{"formula": "hydroxylated m-HfO₂(1̄11) with 2.3 terminal OH, 2.3 bridging OH and 2.3 H₂O per nm²", "case": "surface O atom (bonded to 2 H and Hf; donating an H bond to O; level with the surface's top heavy atom; one of 3 alike)", "xc": "r2SCAN+rVV10", "shortest O-H bond distance [angstrom]": 0.97, "longest O–H bond length [angstrom]": 1.01, "oxygen–hafnium bond length [angstrom]": 2.29, "r(H···O) as hydrogen-bond donor [angstrom]": 1.64}
{"formula": "InGaZnO₄ (amorphous, bare surface)", "case": "O atom (bonded to 2 H, and to Zn of the surface; donating an H bond to O) of intact adsorbed H2O, coverage = 0.86/nm2", "xc": "r2SCAN+rVV10", "remark": "one small patch, and a learned potential made the glass; at best metastable, as a reacted form is lower", "shortest O-H bond distance [angstrom]": 0.96, "longest O–H bond length [angstrom]": 1.03, "O(adsorbate)-Zn(surface) bond distance [angstrom]": 2.03, "r(H···O) as hydrogen-bond donor [angstrom]": 1.56, "perpendicular height above the outermost heavy atom of the adsorbate-free substrate [angstrom]": 0.2}